* baddeleyite-type HfO2, C–S defect pair (C_{O}–S_{O}), charge -1, spin 1/2, on the O site with 4 Hf at a mean 2.20 Å and the O site with 3 Hf at a mean 2.08 Å, about C1 symmetry, nucleus: Hf with 6 O at 2.09 to 2.21 Å and 1 S at 2.42 Å, 4.55 Å from the atom with the most spin: DD-PBE0 on HSE06 geometries (remark: this charge is never the stable one; the isotropic part lacks core polarization) Hf-177 isotropic HFCC 72.5 MHz, dipolar ¹⁷⁷Hf hyperfine coupling constant T (A∥ = a_iso + 2T) 5.48 MHz